Calculated properties

compound  space group  system  theory  remark  ²⁷Al Fermi contact coupling A_iso [MHz]  ²⁷Al anisotropic hyperfine constant b (A∥ = a + 2b) [MHz]
wurtzite AlN  P63mc  Sc on Al's site next to a vacancy of Al, charge -2, spin 1/2, about C1 symmetry, nucleus: Al with 4 N at 1.86 to 1.89 Å, 1.89 Å from the atom with the most spin  PBEsol on HSE06 geometries  the isotropic part lacks core polarization  -18.6  1.00
α-Al2O3  R-3c, no. 167  Mo atom occupying an Al lattice site, charge +1, spin 1, about C1 symmetry, nucleus: Al with 6 O at 1.85 to 1.97 Å, 3.28 Å from the atom with the most spin  HSE06  the isotropic part lacks core polarization  9.68  0.98